First-principles data

O1-NiO2 (P-3m1), +1.2% shear strain between [1-100] and [0001] by DFT (LDA) (remark: doubtful: it relaxed to a cell whose proportions differ from the given one's by over 8%) → wavenumber of the lowest-lying optical phonon at the Brillouin zone centre (negative if imaginary) 512.3 cm^-1
In4AsP2Te (Cmmm) by DFT-PBEsol → K_0 71 GPa
Mg2NiAu4 (I4/mmm) by hybrid DFT (HSE06) → wavenumber of the lowest-lying optical phonon at the Brillouin zone centre (negative if imaginary) 24.27 cm^-1
Fe3Se4 (Fd-3m) by DFT-PBEsol (remark: not the ground state) → magnetic moment 0.53 Bohr magnetons per atom; vs expt.: Fe3Se4 (ordered NiAs type, C2/m): saturation moment per atom = 0.0986 μB
IrSnTe (P21/c), -4.5% biaxial strain in the (001) plane by HISS+SOC → calculated minimum vertical band gap 1.348 eV, strain energy 89.65 meV atom⁻¹, mean biaxial stress (tension positive) -15.27 GPa
Cu2S2Se2SnZn (Fmm2) by hybrid DFT (HSE06) → calculated minimum vertical band gap 0.840 eV
Hf2PtTa3 (R-3m) by hybrid DFT (HSE06) → electronic density of states near the Fermi level (within about 0.2 eV) 0.586 states/eV per atom, shear modulus (VRH average) 83.25 GPa, Hill-averaged Young's modulus 217.4 GPa, c11 282.3 GPa, c12 106.3 GPa, c13 148.9 GPa
CdBe4S2Se3 (Imm2), +3% uniaxial strain along [010] by DFT (r2SCAN) → maximum first-shell Cd–neighbour separation r_max 2.608 Å, ⟨ε_⊥⟩ -0.672 %
Ti2ZnN (P63/mmc), -1% biaxial strain in the (0001) plane by hybrid DFT (HSE06) → calculated band gap E_g 0.00 eV
moissanite-6H (silicon carbide), +2.4% biaxial strain in the (0001) plane by hybrid DFT (HSE06) → calculated minimum vertical band gap 4.123 eV; vs expt.: unstrained SiC (3C, F-43m): smallest direct gap = 6.0 eV (298 K)
Si3O4 (P21/c) by r2SCAN+rVV10 → wavenumber of the lowest-lying optical phonon at the Brillouin zone centre (negative if imaginary) 95.66 cm^-1
Cl6KRbSn (P3m1) by PET-MAD-S 1.6 (machine-learned potential) (remark: doubtful: the cell and its end members may not have kept one structure) → energy of mixing ΔE_mix (reference states: Rb2SnCl6 and K2SnCl6, both in space group P-3m1) 0.279 meV atom⁻¹